Calculated properties

* Hf₃CuZn₂ intermetallic (#123): r2SCAN maximum ρλ over the transport axes 16.5 ×10⁻¹⁶ Ω m², current spin polarisation P -9 %
* Ta₁₅W intermetallic (#221): r2SCAN Fermi-level density of states g(E_F) in the presence of SOC 1.23 per eV per atom, cohesion energy calculated with SO coupling 7.53 eV per atom
* barium silver copper fluoride (BaAg₄Cu₃F₁₂) (#204): r2SCAN+U 2p-projected electron count per F site in the occupied bands 5.7, occupied F 2p band centre relative to the VBM -4.64 eV
* ScNiRh₂ intermetallic (#123): r2SCAN CIELAB lightness 79, a* value 4, CIELAB b* (+ yellow, − blue) -2, metric chroma C*_ab 5
* HgK₂SiTe₄ (#121): r2SCAN+rVV10 conduction-band effective mass parallel to the ab plane 0.34 m_0, m_e*[001] 0.32 m_0
* MoSbOF₉ (#14): r2SCAN+rVV10 electron band mass 50.00 m_0
* Sr3Pd2As4 (C2/m): r2SCAN NN Pd–As separation 2.44 Å, NN Sr–Pd separation 3.24 Å, NN Sr–As separation 3.25 Å
* chromium thorium selenide (CrThSe₃) (#62): r2SCAN stiffness coefficient c44 28.6 GPa, stiffness coefficient c55 45.2 GPa, stiffness coefficient c66 40.7 GPa